Calculated properties

Q: What does r²SCAN give for Ta₅Mo₄Cr (P4/mmm, No. 123)?
A: The Ta 5d PDOS per atom integrated over occupied states is 3.9, the occupied Ta 5d band centre relative to E_F is -2.09 eV, the Mo 4d PDOS per atom integrated over occupied states is 5.3, the occupied Mo 4d band centre relative to E_F is -2.02 eV, the Cr 3d PDOS per atom integrated over occupied states is 5.2 and the occupied Cr 3d band centre relative to E_F is -1.49 eV.

Task: estimate the r²SCAN result for Hf₄TiRh₃ (Pmmm, No. 47).
Answer: Hf 5d PDOS per atom integrated over occupied states 2.9, occupied Hf 5d band centre relative to E_F -2.78 eV, Ti 3d PDOS per atom integrated over occupied states 3.0, occupied Ti 3d band centre relative to E_F -1.39 eV, Rh 4d PDOS per atom integrated over occupied states 8.3 and occupied Rh 4d band centre relative to E_F -3.44 eV

Task: estimate the r2SCAN+rVV10 result for Y₂As (Cmcm, No. 63).
Answer: Y 4d PDOS per atom integrated over occupied states 2.1, occupied Y 4d band centre relative to E_F -1.87 eV, As 4s PDOS per atom integrated over occupied states 1.5, occupied As 4s band centre relative to E_F -11.27 eV, As 4p PDOS per atom integrated over occupied states 3.9 and occupied As 4p band centre relative to E_F -3.34 eV

Task: estimate the r²SCAN result for Li₃AlF₆ (lithium hexafluoroaluminate) (C2/c, No. 15).
Answer: Al 3p PDOS per atom integrated over occupied states 0.5, occupied Al 3p band centre relative to the VBM -2.98 eV, F 2p PDOS per atom integrated over occupied states 5.8 and occupied F 2p band centre relative to the VBM -1.62 eV